Simulation summary

compound; space group; case; method; remark; result; measured
Hg5BeS3Se3; P3m1; -; HSE; -; calculated smallest direct gap 0.248 eV; -
ZrPtS3Se; Cm; -; HSE06+D3(BJ); -; calculated smallest direct gap 1.495 eV; -
CuCoSnSe4; Imma; -; HSE12s; -; calculated smallest direct gap 0.625 eV; -
MgAgCl3; P-31m; -; HSE; doubtful: it relaxed to a cell whose proportions differ from the given one's by over 8%; "calculated smallest direct gap 4.711 eV; energy relative to the R-3 structure 10.38 meV/atom"; -
B2PSb; P3m1; -; HSE; -; calculated smallest direct gap 1.311 eV; -
Cu6V2S4TeSe3; Cm; ε_biax = +0.5% in the (001) plane; r²SCAN; -; calculated smallest direct gap 1.032 eV; -
Pb2SnSiP4; I-4; -; sX-LDA; -; calculated smallest direct gap 0.541 eV; -
GaAl6NAs6; Cm; -; r²SCAN; -; calculated smallest direct gap 0.789 eV; -
wurtzite AlAs; P63mc; +2% uniaxial strain along [0001], other dimensions held; GGA-PBEsol; -; calculated smallest direct gap 1.651 eV; unstrained AlAs (F-43m): smallest direct gap = 3.1 eV (300 K, at Gamma)
C12O12Ru4S4; I-43m; at 4.5 gigapascals; HSE; -; calculated smallest direct gap 3.670 eV; -
Al2SnSi3O11; P1; -; HSE06+D3(BJ); -; calculated smallest direct gap 4.196 eV; -
Y6WO12; R-3; at 4 gigapascals; mBJ; -; calculated smallest direct gap 4.020 eV; -
stannite Cu2ZnSiTe4; I-42m; +0.8% biaxial strain in the (001) plane; GGA-PBEsol; -; calculated smallest direct gap 0.229 eV; unstrained Cu2ZnSiTe4 (stannite, I-42m): band gap = 1.47 eV (300 K, direct)
C4H3RuO4P; Cc; -; rev-vdW-DF2; -; calculated smallest direct gap 3.161 eV; -
PbSrTi2O6; I-42m; at 4 GPa; HSE; -; calculated smallest direct gap 3.136 eV; -
CdHgS2; R3m; -; GGA-PBEsol; doubtful: the gap is so narrow that the bands may be crossed or inverted; calculated smallest direct gap 0.105 eV; -